First-principles data

Within RPBE//rev-vdW-DF2, the transfer of one chlorine atom from AlCl3* to the surface, leaving AlCl2*, on Al/Sc-terminated Al3Sc(111) at an initial coverage of 16.4 Al* per nm² (surface cell area 1.16 nm²) (remark: the surface itself rearranges; an adsorbed state may be short-lived; further bonds break past the saddle) is found to have an activation barrier from the adsorbed reactant of 0.43 eV.
Within optB88-vdW//rev-vdW-DF2, IrCl3 adsorbed on Si-terminated IrSi(011) (axes b < a < c) precovered with 3.8 N(CH3)2 per nm² (1.57 nm² cell) (remark: the same calculation in rev-vdW-DF2 missed its lab check on clean surfaces; the layer rearranges into a higher form than its reference, and a lower one may exist; an adsorbed state may be short-lived; it may split as it lands) is found to have an adsorption energy (negative if bound) of -4.22 eV.
Cl on O's site next to Sc on Zr's site in monoclinic ZrO2 [P21/c] (charge +2, on the O site with 3 Zr at 2.05 to 2.16 Å, atom: O with 1 Cl at 1.73 Å, 2 Zr at 2.20 to 2.39 Å and 1 Sc at 2.34 Å, 1.7 Å from the defect) was studied in PBEsol ΔSCF on r2SCAN geometries (remark: such values missed their lab check), where its core-level O 1s binding-energy shift (relative to the same site in the perfect crystal) equals 2.07 eV and its core-level O 1s binding-energy shift (relative to the mean over O's sites in the perfect crystal) equals 1.85 eV.
Within PBEsol + Kubo-Greenwood, randomly placed Rh atoms on W sites in W [Im-3m] (3.0 per 100 lattice sites, atoms at rest, averaged over directions) is found to have a residual resistivity of 18.7 μΩ cm and a residual resistivity per defect concentration of 6.2 μΩ cm per % of sites.
Within r2SCAN+rVV10, the reaction GeCl3* → GeCl2* + Cl* (decomposition of an adsorbed fragment; the group's Cl moves to a surface Ge atom that is two bonds from its site, and its Ge atom bonds to a surface Ge atom that is two bonds from its site) at the two atoms of one dimer (Ge-GeCl3 and Ge-Cl) on otherwise adsorbate-free Ge(001)-(2×1) (2.56 nm² cell) (remark: other bonds change too) is found to have a zero-point correction to the activation barrier of -0.02 eV.
Ag on Ir's site in amorphous Ir45Ta55 (mean over sites) was studied in PBEsol on r2SCAN geometries (remark: not checked against measurements; a learned potential made the glass; only 2 sites gave a value; sites were chosen for an easy hop of the host's atom), where its binding energy to a neighbouring Ir vacancy (positive if they attract) equals 0.01 eV and its barrier to hop into a neighbouring Ir vacancy equals 0.79 eV.
Within HSE06 on r2SCAN+rVV10 geometries, perovskite SrHfO3 with 2 Na for Sr and 1 O vacancy in 8 formula units (lowest arrangement found, stress-free, space group Pm) (remark: not checked against measurements) is found to have a computed band gap of 4.27 eV.
Within PBEsol ΔSCF on r2SCAN+rVV10 geometries, a C atom (in C5H7O2; bonded to H and 2 C) of reacted acetylacetone (enol) (split into C5H7O2 (on La) and H (on O)) on hydroxylated hexagonal La2O3(0001), with 10.0 OH per nm² (coverage 0.83 per nm²) (remark: not checked against measurements; one of several forms of this termination; the surface is metastable, as it has a lower form; other products may be lower; a little less sure, as it converged slowly) is found to have a core-level C 1s binding-energy shift (relative to C bonded to H and 2 C in gaseous Hacac) of -2.05 eV.
Within RPBE, S at the coincidence boundary between Cu (111) and Mo (110) (one solute atom per 1.11 nm², matched at 10:8 surface cells, rotated by 5.3°, Mo strained by 0.3% and -1.7%) (remark: the same calculation in r2SCAN missed its lab check; an idealized interface, with no sites tried inside the Mo; the conductor would break within itself first) is found to have a Rice-Wang change in the work of separation per solute atom (negative if embrittling) (solute on the Cu fracture surface) of -1.18 eV.
Within HISS + transition-state theory with r2SCAN prefactors, H interstitial in amorphous In-Ga-Zn-O (In:Ga:Zn = 3:2:1) (174-atom sample no. 2) (remark: a learned potential made the glass; the activation energy is too high, to judge by measurements) is found to have a log10 of the defect's diffusivity in cm²/s (at 100 °C, Fermi level at the conduction band minimum, with trapping at charge -1) of -16.3.
Within r2SCAN ΔSCF on r2SCAN+rVV10 geometries, a surface O atom (bonded to 3 Zn; 2.7 Å below the adsorbate-free surface's top heavy atom) beside intact adsorbed SiMe3(NMe2) on wurtzite ZnO(10$\bar{1}$0) face after fluorination to 11.9 F atoms per nm² (coverage 0.75 per nm²) (remark: its lab check passed, but had no case like this; the surface is metastable, as it has a lower form; a bond of the surface opens) is found to have a core-level O 1s binding energy (from the vacuum level of the adsorbate-free surface, calibrated to one measured line) of 536.54 eV, a core-level O 1s binding-energy shift (relative to the substrate's own line) of -0.63 eV, an initial-state part of the O 1s shift (relative to the substrate's own line) of -0.87 eV and a final-state (screening) part of the O 1s shift (relative to the substrate's own line) of 0.24 eV.
Within PBEsol ΔSCF on r2SCAN+rVV10 geometries, a surface Co atom (bonded to 9 Co, and to O of the adsorbate; 0.1 Å above the adsorbate-free surface's top heavy atom; one of 3 alike) beside intact adsorbed CF3COOH on bare Co(0001) (coverage 1.19 per nm²) (remark: its lab check passed, but had no case like this; its calibration, in a metal, may not carry over; about the mean of a spin-split line) is found to have a core-level Co 2p3/2 binding energy (from the Fermi level, calibrated to one measured line) of 778.13 eV.
Sn segregated at the fcc Ir Σ5 (310)[001] symmetric tilt GB (substituting for Ir, 4.28 solute atoms per nm²) was studied in r2SCAN + Landauer transport (remark: this method missed its lab check on pure metals' clean boundaries; the solute changed the boundary's structure; may not be converged), where its specific resistance added to the clean boundary's equals 0.048 fΩ m², its specific resistance equals 0.837 fΩ m², its mean electron reflection probability equals 63.1 % and its Landauer conductance per area equals 0.7537 ×10¹⁵ S/m².
the reaction TaHCp2* → TaH(Cp)* + (Cp)* on N-terminated ε-TaN(10-11) was studied in harmonic transition-state theory on r2SCAN+rVV10//rev-vdW-DF2 (remark: the same calculation in rev-vdW-DF2 missed its lab check on barriers), where its log10 of the backward rate constant in s⁻¹ (300 °C, per site at unit coverages) equals 1.3.
The P–Al complex (P$_{Si}$–Al$_{Si}$) in disilicon dinitride oxide (Si$_2$N$_2$O) [Cmc2$_1$] (in its lowest form at each charge) was studied in DFT-r2SCAN (remark: the pair may not be bound; not checked against measurements), where its lowest principal value of the elastic dipole (positive if it expands the crystal) (charge -2, Fermi level at the valence band top) equals 7.2 eV, its middle principal value of the elastic dipole (positive if it expands the crystal) (charge -2, Fermi level at the valence band top) equals 15.7 eV and its highest principal value of the elastic dipole (positive if it expands the crystal) (charge -2, Fermi level at the valence band top) equals 21.7 eV.
A Ga atom (neighbours O at 1.88, 1.88, 1.92 and 2.05 Å; H at 1.68 Å; nearest metal Zn at 3.12 Å; 1.68 Å from the defect) at an O vacancy with one H 2.3 Å away (charge -1; as H on metal; the missing O was bonded to 2 In and 2 Zn; the metals nearest to the vacant site are Zn at 1.6 Å, In at 1.8 Å, Zn at 1.9 Å, In at 2.3 Å and Ga at 3.4 Å) in amorphous phase of InGaZnO$_4$ (270 K/ps quench) was studied in LAK on r2SCAN geometries (remark: such values missed their lab check; a learned potential made the glass; it may ionize in a larger cell; metals trap two of the electrons, and in HSE06 such forms are almost never as stable as charge +1), where its quadrupole coupling C_Q of ⁷¹Ga equals 19.2 MHz and its field-gradient asymmetry η equals 0.39.
An N atom (bonded to 2 H and C, and to Al of the surface) of intact adsorbed aniline on clean surface of Al$_2$O$_3$ in the amorphous phase (coverage 0.90 per nm²) was studied in r2SCAN ΔSCF on r2SCAN+rVV10 geometries (remark: not checked against measurements; one small patch, and a learned potential made the glass), where its core-level N 1s binding-energy shift (relative to N bonded to 2 H and C in gaseous aniline) equals 1.96 eV, its initial-state part of the N 1s shift (relative to N bonded to 2 H and C in gaseous aniline) equals 2.71 eV and its final-state (screening) part of the N 1s shift (relative to N bonded to 2 H and C in gaseous aniline) equals -0.75 eV.
The recoil ejection of GeH from the surface of Si0.5Ge0.5(100), with OH on each dimer's Si and H on its Ge, on alternate sides of the row (kick along the outward normal to the group GeH as a whole, which has 3 Ge-Si bonds to the surface and whose Ge lies 2.14 Å below the highest atom, 1.22 nm² cell at 0 K, one trajectory after a recoil of 8.597 eV) was studied in r2SCAN molecular dynamics, where its gain in potential energy (at 149.59 fs) equals 6.71 eV and its gain in potential energy (at 193.55 fs) equals 6.80 eV.
Within LAK with a full core hole on r2SCAN geometries, an O atom (neighbours Ga at 1.86 Å (which has 4 O), Zn at 2.04 Å (5 O), In at 2.18 Å (6 O), In at 2.46 Å (6 O)) in amorphous In-Ga-Zn oxide (In:Ga:Zn = 2:1:1) (defect-free, quenched sample 7, 1 eV broadening, energy scale calibrated to ZnO's measured peak) (remark: not checked against measurements; a learned potential made the glass) is found to have a peak cross-section of the O K-edge absorption (the only peak) of 1.05 Mb.
CoAl [Pm-3m] (in uniaxial strain normal to (110), lateral lattice held) was studied in DFT-r2SCAN (remark: run without spin, though a magnetic state lies lower at the highest stress; past the first instability in r2SCAN), where its shortest Al-Al distance (among the unstrained crystal's neighbours, at the highest stress) equals 2.82 Å and its longest Al-Al distance (among the unstrained crystal's neighbours, at the highest stress) equals 3.18 Å.
single Sc atom on freestanding 1T-HfSe$_2$ monolayer with one Se vacancy in the top Se layer (where it lands from above) was studied in r2SCAN+rVV10 (remark: the spin state depends on the k-mesh), where its Hirshfeld moment of Sc equals 0.56 μB and its net spin moment equals 1 μB.
An ordered monolayer of the phosphonic acid C18H39O3P (R-PO(OH)2 → RPO3H* + ½ H2, R = octadecyl) on bare TiN(100) (3.2 molecules per nm², 2 per cell) was studied in optB88-vdW on rev-vdW-DF2 geometries (remark: not checked against measurements; noisy by about 0.05 eV), where its work function of the uncoated surface equals 3.19 eV.
an excess sulfur atom in a-Ta$_2$N (in one cell, at the highest saddle of the easiest endless path, with nearby atoms Ta 2.25, Ta 2.34, Ta 2.38, Ta 2.44, Ta 2.53, Ta 2.78 Å away) was studied in DFT-r2SCAN (remark: a learned potential made the glass), where its Bader charge of S equals -1.35 e, its rough partial volume of S equals 14.7 Å³ and its largest displacement of a host atom (one of Ta) equals 0.88 Å.
MoSe$_2$ (4 layers, stacking order AbA BcB CaC AcA) (sites lettered from the bottom, anions in capitals) was studied in rev-vdW-DF2 (remark: not checked against measurements; sensitive to the choice of valence shells), where its interlayer binding energy (per interface) equals 22.74 meV/Å².
Within DFT-PBEsol, the Ge solute atom at the (111) surface of copper (Cu) [Fm$\bar{3}$m] (unreconstructed, with the B step (close-packed, with a triangular microfacet), on the vicinal (332) surface with terraces 11.7 Å wide, one Ge per 7.6 Å of step) (remark: the same calculation in r2SCAN+rVV10 missed its lab check; sensitive to the k-mesh) is found to have a binding energy to the step (from its best terrace site to its best step site, positive if it gathers at steps) of 0.18 eV, a change in the step energy per length (on moving the Ge from the terrace to the step) of -23 meV/Å, a log10 of the ratio of its best step site's occupancy to its best terrace site's (dilute Boltzmann estimate at 25 °C) of 3.0, a log10 of the ratio of its best step site's occupancy to its best terrace site's (dilute Boltzmann estimate at 200 °C) of 1.9 and a log10 of the ratio of its best step site's occupancy to its best terrace site's (dilute Boltzmann estimate at 400 °C) of 1.3.
Within LAK on r2SCAN geometries, an O atom (bonded to 3 Ga; 2.48 Å from the defect) at an O vacancy holding two H (charge 0; as two H on metals; the missing O was bonded to 1 In and 2 Ga; nearest metals In at 1.9 Å, Ga at 2.0 Å, Ga at 2.5 Å, Ga at 3.2 Å and Ga at 3.6 Å) in a-InGaZnO (In:Ga:Zn = 2:3:1) (remark: such values missed their lab check; a learned potential made the glass; includes a lasting rearrangement of the glass) is found to have a quadrupole coupling C_Q of ¹⁷O of 3.17 MHz.
the reaction [Sn(C$_2$H$_4$NO$_2$)(H$_2$O)$_2$]⁺ + C$_2$H$_4$NO$_2$⁻ ⇌ [Sn(C$_2$H$_4$NO$_2$)$_2$] + 2 H$_2$O in aqueous solution (ligand, in any protonation state: glycinate) was studied in DLPNO-CCSD(T)/CBS//B3LYP-D4 plus ωB97M-V/SMD solvation with no outer waters (remark: the same calculation in ωB97M-V/SMD missed its lab check; the method's mean absolute error on like measurements is 9.5 log units), where its log10 of the binding constant at 25 °C equals 14.9.
A W atom (bonded to 1 N at 1.90 Å, 1 O at 1.94 Å and 5 W at 2.61 to 3.27 Å; bonded to the added N; in the electrode's outer plane that the polarization points towards) at interstitial N (in the electrode's outer plane that the polarization points towards) in a stack of orthorhombic Hf$_{0.5}$Zr$_{0.5}$O$_2$ film between (001)-oriented tungsten electrodes, with 6.0 extra oxygen atoms per square nanometer was studied in PBEsol ΔSCF on r2SCAN geometries (remark: atoms' shifts narrowly missed their lab check; one small model of the interface; the stack has a lower, rebuilt form; atoms move off their sites), where its core-level W 4f binding-energy shift (relative to the same atom without the defect) equals 0.43 eV, its initial-state part of the W 4f shift (relative to the same atom without the defect) equals 0.32 eV and its final-state (screening) part of the W 4f shift (relative to the same atom without the defect) equals 0.11 eV.
Within HSE06 on r2SCAN geometries, an In atom (neighbours O at 2.02, 2.04, 2.29, 2.30 and 2.31 Å; nearest metal Zn at 3.11 Å; 5.12 Å from the defect) at an O vacancy with one H 2.7 Å away (charge 0; as H on metal; the missing O was bonded to 3 In; the metals nearest to the vacant site are In at 1.7 Å, Zn at 2.4 Å, In at 2.5 Å, Zn at 2.5 Å and Zn at 3.2 Å) in amorphous indium zinc oxide with an atomic In:Zn ratio of 2:1 (remark: not checked against measurements; a learned potential made the glass; the structure isn't a minimum in HSE06; it may ionize in a larger cell; this method's Ga and In couplings were 30 to 70% too small in two measured radicals; the isotropic part lacks core polarization; this form is never the stable one in HSE06) is found to have an isotropic ¹¹⁵In hyperfine coupling of 20.7 MHz, a principal ¹¹⁵In hyperfine value (smallest in size) of 20.3 MHz, a principal ¹¹⁵In hyperfine value (middle in size) of 20.4 MHz and a principal ¹¹⁵In hyperfine value (largest in size) of 21.4 MHz.
An O atom (bonded to 1 In and 2 Ga; 2.52 Å from the defect) at an O vacancy with one H 2.3 Å away (charge -1; as H on metal; the missing O was bonded to 1 In and 3 Ga; the metals nearest to the vacant site are Ga at 1.6 Å, Ga at 1.7 Å, Ga at 2.3 Å, In at 2.7 Å and Ga at 3.3 Å) in amorphous indium gallium oxide with an atomic In:Ga ratio of 1:2 was studied in HSE06 on r2SCAN geometries (remark: such values missed their lab check; a learned potential made the glass; metals trap two of the electrons, and in HSE06 such forms are almost never as stable as charge +1; the sign means little, as η is near 1), where its quadrupole coupling C_Q of ¹⁷O equals -4.28 MHz.
Within rev-vdW-DF2, an ordered monolayer of the thiol C12H23F3S (R-SH → RS* + ½ H2, R = 12,12,12-trifluorododecyl) on clean Pt(111) (4.28 molecules per nm², 2 per cell) is found to have a number of gauche bonds in the tails of 0 per cell, a mean number of bonds to the surface of 2 per molecule and a mean bond length from the molecule's S to the surface's Pt of 2.31 Å.
Ti diffusion along the coincidence interface of Cu(111) with N-terminated TiN(111) (matched at 4:3 surface cells, rotated by 30°, TiN strained by -2.4% and -2.4%) was studied in DFT-PBEsol (remark: the same calculation in r2SCAN missed its lab check; an idealized interface), where its activation energy including any defect formation (along [-101]) equals 2.03 eV, its activation energy including any defect formation (along [1-21]) equals 2.03 eV, its activation energy in the easiest direction minus the bulk's equals 0.05 eV and its activation energy in the easiest direction minus the bulk's, plus the segregation energy equals -2.70 eV.